First-principles data

HSE06 ΔSCF on r²SCAN+rVV10 geometries run on dried amorphous SiO2 surface with strained, exposed Si and a free OH density of 1.4 nm⁻², C atom (in C3H8N; bonded to 2 H, N and C; one of 2 alike) of reacted Hf(NEtMe)4 (split into C6H16HfN2 (on O and Si) and 2 × C3H8N (on Si)), coverage 0.69 × 10¹⁴ cm⁻² (remark: its lab check passed, but had no case like this; one small patch, and a learned potential made the glass; the surface is metastable, as it has a lower form; other products may be lower) finished: core-level C 1s binding energy (from the vacuum level of the adsorbate-free surface, calibrated to one measured line) = 291.15 eV